First-principles data

With DFT (PBEsol), we obtain for YTlSSe (P-6m2) (-2.4% uniaxial strain along [0001]) a softest optical mode frequency at q = 0 (negative if unstable) of 38.21 cm-1, an orientationally averaged electronic relative permittivity εr,∞ of 8.218, a static refractive index n(0) averaged over directions of 2.867 and an optical birefringence (extraordinary minus ordinary) of 0.116. With PET-MAD-S 1.6+D3(BJ) (machine-learned potential), we obtain for tetragonal CsSrH2F (P4/mmm, No. 123) a softest optical mode frequency at q = 0 (negative if unstable) of 46.68 cm-1. Calculations on SrLaAsS (R3m) (+3.6% shear strain between [11-20] and [0001]) with DFT (r2SCAN) yield a softest optical mode frequency at q = 0 (negative if unstable) of 90.47 cm-1, an orientationally averaged electronic relative permittivity εr,∞ of 7.529 and a static refractive index n(0) averaged over directions of 2.744. With PET-OMAD-S (machine-learned potential), we obtain for Mo2RuCu (P4mm) a softest optical mode frequency at q = 0 (negative if unstable) of 105.5 cm-1. Calculations on Au2CuZn4 (R-3m) with PET-MAD-S 1.6 (machine-learned potential) yield a softest optical mode frequency at q = 0 (negative if unstable) of 29.41 cm-1. With DFT (PBEsol), we obtain for trigonal CoPdAg2In (P3m1, No. 156) (+2.4% biaxial strain in the (0001) plane) a softest optical mode frequency at q = 0 (negative if unstable) of 82.42 cm-1. With DFT (PBEsol), we obtain for tetragonal B5N4As (I-4m2, No. 119) a softest optical mode frequency at q = 0 (negative if unstable) of 196.8 cm-1. With DFT (PBEsol), we obtain for trigonal CsPdO6Br (P312, No. 149) (on the lattice of CsPdO6I) a softest optical mode frequency at q = 0 (negative if unstable) of 46.08 cm-1. With DFT-LDA, we obtain for tetragonal CsMgAs (P4/nmm, No. 129) a softest optical mode frequency at q = 0 (negative if unstable) of 61.31 cm-1. With DFT (r2SCAN), we obtain for YRh2NiB (P4/mmm) (+2% uniaxial strain along [100], other dimensions held) a softest optical mode frequency at q = 0 (negative if unstable) of 70.05 cm-1. Calculations on tetragonal YGa6AlN8 (P-42m, No. 111) with DFT (r2SCAN) yield a softest optical mode frequency at q = 0 (negative if unstable) of 119.8 cm-1, a Tr(κL)/3 at room temperature of 38.44 W/(m K), an in-plane (⊥ c) lattice thermal conductivity at room temperature of 42.64 W/(m K), a κph ∥ c at room temperature of 30.04 W/(m K) and a Tr(κL)/3 at room temperature with zero isotopic mass variance of 40.14 W/(m K). Calculations on cubic ZrMoZn4 (F-43m, No. 216) (+0.5% biaxial strain in the (111) plane) with PET-OMat-S (machine-learned potential) yield a softest optical mode frequency at q = 0 (negative if unstable) of 78.94 cm-1. Calculations on Li2Hg2PSb (R3m) with DFT (PBEsol) yield a softest optical mode frequency at q = 0 (negative if unstable) of 28.22 cm-1. Calculations on tetragonal WPd3 (I4/mmm, No. 139) with PET-OMat-S (machine-learned potential) yield a softest optical mode frequency at q = 0 (negative if unstable) of 108.9 cm-1. With DFT (PBEsol), we obtain for orthorhombic NiPdAg4 (Pmmm, No. 47) (on the lattice of PtPdAg4) a softest optical mode frequency at q = 0 (negative if unstable) of 47.72 cm-1. With DFT (PBEsol), we obtain for tetragonal LaLuCu2O2Se2 (P4mm, No. 99) (-2% biaxial strain in the (100) plane) a softest optical mode frequency at q = 0 (negative if unstable) of 58.86 cm-1. With DFT (r2SCAN), we obtain for trigonal Cd3HgSe2Te2 (P3m1, No. 156) a softest optical mode frequency at q = 0 (negative if unstable) of 18.98 cm-1, a Tr(κL)/3 at room temperature of 1.429 W/(m K), an in-plane (⊥ c) lattice thermal conductivity at room temperature of 1.541 W/(m K), a κph ∥ c at room temperature of 1.204 W/(m K) and a Tr(κL)/3 at room temperature with zero isotopic mass variance of 1.439 W/(m K). With PET-OMat-S (machine-learned potential), we obtain for rhombohedral Ga4NP2As (R3m, No. 160) a softest optical mode frequency at q = 0 (negative if unstable) of 54.90 cm-1. Calculations on L12 Ni3Al (+2.4% biaxial strain in the (110) plane) with SevenNet-l3i5 (machine-learned potential) yield a softest optical mode frequency at q = 0 (negative if unstable) of 173.4 cm-1. With DFT (r2SCAN), we obtain for Hf2Bi (I4/mmm) a softest optical mode frequency at q = 0 (negative if unstable) of 56.06 cm-1. Calculations on Mg2ZrN2 (P-3m1) with SG4 yield a softest optical mode frequency at q = 0 (negative if unstable) of 173.4 cm-1. With HSE12, we obtain for Mg3Cu2In (P4/mmm) (remark: doubtful: this method may have relaxed the cell to another structure than the given one) a softest optical mode frequency at q = 0 (negative if unstable) of 67.46 cm-1. Calculations on orthorhombic MgLu3O (Pmmm, No. 47) with SevenNet-l3i5 (machine-learned potential) (remark: doubtful: it relaxed to a cell whose proportions differ from the given one's by over 8%) yield a softest optical mode frequency at q = 0 (negative if unstable) of 64.72 cm-1. Calculations on tetragonal MoPt4 (I4/m, No. 87) (-1% biaxial strain in the (001) plane) with PET-OMat-S (machine-learned potential) yield a softest optical mode frequency at q = 0 (negative if unstable) of 111.1 cm-1.